Simulation summary

Formula & Symmetry & Case & Method & Remark & Result \\
\hline
Ir_Ta substitutional defect in amorphous Ta39Al14N47 & - & averaged over the different sites & PBEsol on r2SCAN geometries & not checked against measurements; a learned potential made the glass & E_sub (vs. bulk Ir and bulk Ta) 2.35 eV \\
reaction Ru(EtCp)(dmpd)* → Ru(dmpd)* + (EtCp)* on Ru(0001) precovered with 0.6 dmpd per nm² & - & 1.59 nm² cell, dmpd: 2,4-dimethylpentadienyl & RPBE//rev-vdW-DF2 & any barrier to entering the layer is left out; DFT didn't follow the whole path; the saddle is mainly another motion than the bond's breaking & transition-state energy relative to the gas-phase reactant 2.38 eV \\
aqueous etch step in which H2O, aided by the H2PO4⁻ ion, breaks the Si-O bond of the SiO2 model cluster Si(OSiH3)(OH)2-OSiH3 & - & extra explicit waters: 3, etchant: 1 M, mechanism: associative, path: alternative to the lowest found & r2SCAN-D4/SMD//B3LYP-D4 & this method missed its lab check & activation free energy at 25 °C (largest rise from the reactants or any earlier minimum) 57.7 kJ mol⁻¹ \\
titanium trialuminide & I4/mmm & Zr-for-Al substitution, most stable of the symmetry-inequivalent sites & optB86b-vdW on r2SCAN geometries & not checked against measurements & solution energy of Zr relative to bulk Zr and bulk Al 0.45 eV \\
non-crystalline Ga2O3 & - & O atom (bonded to 4 Ga; 2.95 Å from the defect) at an O vacancy holding one H (charge +1; as H on metal; the missing O was bonded to 3 Ga; nearest metals Ga at 1.7 Å, Ga at 1.9 Å, Ga at 2.5 Å, Ga at 3.1 Å and Ga at 3.5 Å) & r2SCAN & not checked against measurements; a learned potential made the glass; without the cell's charged background, about 0.2 eV higher per unit of positive charge; with the core hole its sign may differ & initial-state O 1s core-level shift (CLS) from the mean O binding energy in the defect-free film 0.90 eV; O 1s binding energy shift without final-state effects, relative to the same atom in the absence of the defect 0.30 eV \\
Ti5Si3 & P63/mcm & dissolved Al, rich limits set by the pure elements or spontaneous vacancies, ignoring other compounds & r2SCAN & this method missed its lab check & activation energy for Ti-vacancy-mediated diffusion at equilibrium under Ti-rich conditions, referenced to the most stable site 7.37 eV; equilibrium activation energy for diffusion by the Ti vacancy mechanism, relative to its most stable site (Si-rich limit) 4.03 eV \\
the aqueous equilibrium [Fe(H2O)6]³⁺ + C6H5N3 ⇌ [Fe(C6H5N3)(H2O)5]³⁺ + H2O & - & ligand, in any protonation state: benzotriazole & LC-ωPBE-D3(BJ)/SMD//B3LYP-D4 with no outer waters & the same calculation in ωB97M-V/SMD missed its lab check; the method's mean absolute error on like measurements is 8.8 log units & base-10 logarithm of the binding constant K at 25 °C 1.6 \\
the gas-phase dissociation CH2(SiH3)2⁺ → SiH3CHSiH3⁺ (rearranged) + H & - & parent molecule: 1,3-disilapropane & ωB97M-V//ωB97X-D3(BJ) & not checked against measurements & reaction energy for dissociation at 0 K 0.51 eV \\
IGZO & P2/m & antisite Zn on the In sublattice, Ga and Zn ordered in rows, charge +1, spin 1, on the In site with 6 O at a mean 2.19 Å, about Cs symmetry, nucleus: In with 6 O at 2.16 to 2.23 Å, 3.86 Å from the atom with the most spin, mean of 2 alike & DD-PBE0 on HSE06 geometries & - & e²Qq/h of ¹¹⁵In 149 MHz; local spin population from Voronoi analysis -0.002 electrons \\
methylated amorphous SiO2 with 2.8 Si-CH3/nm² and 1.4 OH/nm² (model of SiOCH) & - & reaction O-H* + Ru(tmm)(CO)3 → O-Ru(CO)3(tmm·H)* (Ru(tmm)(CO)3 = tricarbonyl(trimethylenemethane)ruthenium) at a full inhibitor layer of pivalic acid (bound by tBuCOOH + OH* → C5H9O2* + H2O; 0.7 per nm²), 1.45 nm² surface unit cell, gas-phase pressure of 10 Pa & transition-state theory on r2SCAN+rVV10 & not checked against measurements; one patch of a glass that a learned potential made; the product can fall back, so it assumes a further step that takes 1 s; the slab may have a lower form; with estimated vibrations & log10 of the site-normalized net reaction rate in s⁻¹ at 150 °C, with competing channels neglected -13.6; log10 of the site-normalized net reaction rate in s⁻¹ at 250 °C, with competing channels neglected -13.7; log10 of the site-normalized net reaction rate in s⁻¹ at 350 °C, with competing channels neglected -13.7 \\
amorphous InGaZnO_x (In/Ga/Zn molar ratio 2/1/1) & - & H atom (of a hydroxyl; nearest O at 0.973 and 2.26 Å; its O has Ga at 1.95 Å (which has 5 O), Ga at 1.99 Å (6 O), Zn at 2.38 Å (5 O)) at an O vacancy holding two H (charge +2; as one H on metal and a hydroxyl; the missing O was bonded to 4 In; nearest metals In at 2.0 Å, In at 2.3 Å, In at 2.4 Å, In at 2.7 Å and In at 3.6 Å) & r2SCAN & such values missed their lab check, which had only other elements; a learned potential made the glass & ²H quadrupole coupling C_Q (eQV_zz/h) 0.271 MHz; quadrupolar asymmetry 0.05 \\
bare TiN(100) & - & reaction ethanedithiol → C2H5S2* + H* (by S-H scission, with the H going to the surface's N; ethanedithiol = 1,2-ethanedithiol), 1.16 nm² cell, gas at 10 Pa & transition-state theory on optB88-vdW//r2SCAN+rVV10 & r2SCAN+rVV10 missed its lab check on sticking probabilities; its electronic state is in doubt; the product can fall back, so it assumes a further step that takes 1 s & log10 of the site-normalized net reaction rate in s⁻¹ at 150 °C, with competing channels neglected 1.3; log10 of the site-normalized net reaction rate in s⁻¹ at 250 °C, with competing channels neglected -1.2; log10 of the site-normalized net reaction rate in s⁻¹ at 350 °C, with competing channels neglected -3.2; log10 of the site-normalized net reaction rate in s⁻¹ at 450 °C, with competing channels neglected -4.6 \\
H-transfer step from adsorbed CH3CH2C(O)CHCCC to the Ir(211) surface, CH3CH2C(O)CHCCC* → CH3CHC(O)CHCCC* + H* & - & - & rev-vdW-DF2 & not checked against measurements & ΔE of reaction with adsorbates at infinite separation -0.46 eV \\
Ce-doped o-ZrO2 (Pca2₁) at 12.5% of the cation sites, with the dopants layered in successive adjacent cation planes perpendicular to b & - & zero stress, Zr28Ce4O64 supercell, homogeneous switching with the polar and spacer layers exchanging roles & HSE06 on r2SCAN+rVV10 geometries & - & calculated electronic band gap (at the transition state) 4.0 eV \\
gaseous RuBr2⁻ & - & anion of: ruthenium dibromide & ωB97M-V//ωB97X-D3(BJ) & - & lowest-energy spin multiplicity 4 \\
Bi cluster with 3 atoms on H-covered Si(111), at one H per top Si atom & - & most stable cluster geometry obtained, surface reaction not included & r2SCAN+rVV10 & this method missed its lab check; rests on an intact structure that is metastable against reacting with the surface & binding energy per atom relative to isolated adatoms (positive = bound) 1.43 eV; detachment energy of one atom to an isolated adatom 2.15 eV \\
nickel monoaluminide & Pm-3m & Ar-for-Ni substitution & LAK + defect scattering theory & not checked against measurements & Δρ0/c in the dilute limit 15.1 μΩ cm per at.% \\
polar orthorhombic (Pca21) ZrO2 with Sb on 12.5% of the cation sites and compensating vacancies on 3.12% of the O sites & - & stress-free, one quasi-random Zr28Sb4O62 cell, single domain, axis 1 the long one and 3 along the polarization as counted from fluorite & r2SCAN+rVV10 & functionals disagree widely & clamped-ion piezoelectric stress constant e33 0.63 C/m2; internal-strain term of e33 -3.02 C/m2 \\
amorphous Ga-Zn oxide (Ga:Zn = 1:1) & - & O atom (bonded to 4 Zn; 2.89 Å from the defect) at an O vacancy (charge +2; the missing O was bonded to 1 Ga and 3 Zn; nearest metals Ga at 2.5 Å, Zn at 2.6 Å, Zn at 2.7 Å, Zn at 2.8 Å and Ga at 3.6 Å) & HSE06 on r2SCAN geometries & such values missed their lab check; a learned potential made the glass; includes a lasting rearrangement of the glass & ¹⁷O C_Q 2.68 MHz \\
amorphous indium zinc oxide with an atomic In:Zn ratio of 1:2 & - & Zn atom (bonded to 5 O at 1.95 to 2.30 Å), pristine, quenched model 2 & HSE06 on r2SCAN geometries & such values missed their lab check; a learned potential made the glass & C_Q(⁶⁷Zn) 15.9 MHz \\
P21/c HfO2 co-doped with 12.5% Ta on the cation sublattice and 6.25% N on the anion sublattice & - & 0 GPa, Hf28Ta4O60N4 quasirandom supercell, single configuration & r2SCAN & not checked against measurements & mean optical dielectric constant 4.89 \\
Al3Pd2 & P-3m1 & chlorine displaced off-center from the aluminum lattice site, Al site with multiplicity 1 and Wyckoff letter a & r2SCAN & - & relaxation volume in a 180-site supercell 7.8 Å³; distance from the point-defect atom to the closest palladium atom 2.55 angstrom; off-center displacement of the Cl defect atom 0.66 angstrom; Bader net charge of the chlorine atom forming the defect -0.61 e \\
second transition state in the aqueous cleavage of the Si-C bond of Si(OSiH3)2(OH)-CH3 (a cluster model of a low-k organosilicate) by water & - & 3 further explicit waters, in pure water, associative path; at this point: Si-C breaks and H transfer & B3LYP-D4/C-PCM & - & length of the Si–C bond to the leaving group 2.069 angstrom; absolute value of the imaginary frequency 1296 1/cm \\
fcc Cu(111) / Zr-terminated CrB-type ZrSi(010) junction & - & layers bottom-up, 15:6 surface cells, max. strain 1.5%, close-packed directions parallel & r2SCAN & an idealized interface & Bader charge per area on the lower Cu (positive = electron loss) -3.0 e/nm²; upper-ZrSi net Bader charge per unit area 3.0 e/nm² \\
gaseous Hthd⁻ & - & doublet, anion of: 2,2,6,6-tetramethyl-3,5-heptanedione (enol) & ωB97X-D3(BJ) & more diffuse functions might bind the anion more; the ion is at best metastable & zero-point vibrational energy (ZPVE) 7.881 eV \\
gaseous Ni(CO)3(SMe2) & - & name: tricarbonyl(dimethyl sulfide)nickel & binary-encounter-Bethe (BEB) theory on Hartree-Fock orbitals with an ωB97M-V threshold & not checked against measurements; its ionization threshold is unsure; Hartree-Fock's electronic state may differ from DFT's & ⟨σ_ion v⟩ for Maxwellian electrons at kT_e = 2 eV 4.4e-16 m³/s; ⟨σ_ion v⟩ for Maxwellian electrons at kT_e = 3 eV 2.9e-15 m³/s; ⟨σ_ion v⟩ for Maxwellian electrons at kT_e = 5 eV 1.8e-14 m³/s; ⟨σ_ion v⟩ for Maxwellian electrons at kT_e = 10 eV 1e-13 m³/s \\
wurtzite ZnO with uncompensated vacancies on 2.08% of the O sites & - & stress-free, Zn48O47 cell, uniform polarization reversal through the layered hexagonal structure & LDA & the same calculation in r2SCAN+rVV10 missed its lab check; real films switch at far lower fields & intrinsic coercive field from the maximum slope of the switching path, forward 20.9 MV/cm; backward intrinsic coercive field (maximum-slope estimate from the switching path) 20.9 MV/cm \\
Cp adsorbed on Si-terminated CoSi2(111) & - & - & rev-vdW-DF2 & - & nearest-neighbour C_ads–Si_surf distance 1.97 angstrom; nearest-neighbour C_ads–Co_surf distance 2.12 angstrom; max. C-C bond length (adsorbate) 1.50 angstrom \\
2H-molybdenum disulfide & - & Al-for-Mo substitution & G0W0 from r2SCAN + r2SCAN+rVV10 relaxation energies & a charge may not be stable; a lower state may be missing; a doubtful quasiparticle; not converged with the cell's size; not checked against measurements & (-3/-2) thermodynamic transition level above the valence band edge 1.53 eV \\
β-silicon nitride & - & C-for-N substitution, charge 0, spin 1/2, on the N site with 3 Si at a mean 1.73 Å, about C3h symmetry, nucleus: Si with 4 N at 1.73 to 1.74 Å, 3.38 Å from the atom with the most spin, mean of 6 alike & r2SCAN on HSE06 geometries & the isotropic part lacks core polarization & isotropic hyperfine interaction with the ²⁹Si nucleus 1.62 MHz; ²⁹Si anisotropic HFCC A_aniso (A∥ = A_iso + 2A_aniso) -0.55 MHz \\
gas-phase dissociation GaMe3(C2H4) → GaMe3 + C2H4 & - & - & r2SCAN-D4//ωB97X-D3(BJ) & not checked against measurements & bond dissociation energy at 0 K 0.25 eV \\
isolated Mo adatom on W(110) whose top layer contains Ta at a fraction of 1/4 & - & - & r2SCAN+rVV10 & the added element's arrangement is assumed & nearest-neighbor W distance at the saddle point of the minimum-barrier hop 2.34 angstrom; adatom z coordinate at the saddle point of the easiest hop, with the clean surface's topmost atom at z = 0 1.83 angstrom; Bader charge in the transition state (TS) of the easiest hop -0.11 e; absolute Hirshfeld spin moment of the adatom at the saddle point of the easiest hop 0.00 μ_B \\